Calculated properties

rhombohedral Mg$_4$Pb$_3$S$_6$Se (No. 160) was studied in GGA-PBEsol, where its formation energy from the elements equals -0.89 eV atom⁻¹.

Within SCAN, trigonal W$_2$IrCo$_2$Si$_4$ (No. 156) (remark: doubtful: it includes the strain energy of another functional's geometry) is found to have a formation energy from the elements of -0.25 eV atom⁻¹.

tetragonal Au$_6$GeSO$_8$ (No. 141) was studied in MACE-MPA-0 (machine-learned potential), where its formation energy from the elements equals -0.60 eV atom⁻¹.

monoclinic CoPdNi$_4$ (No. 6) was studied in HSE (remark: doubtful: it includes the strain energy of another functional's geometry), where its formation energy from the elements equals -0.16 eV atom⁻¹.